Simulation summary

formula; method; remark; bond dissociation energy at 0 K [eV]
the gas-phase dissociation Ga(allyl)3 → Ga(allyl)2 + allyl; PBE0-D3(BJ)//ωB97X-D3(BJ); not checked against measurements; 2.29
gas-phase dissociation WOCl4(SMe2) → WCl4(SMe2) + O; PBE0-D3(BJ)//ωB97X-D3(BJ); not checked against measurements; 5.52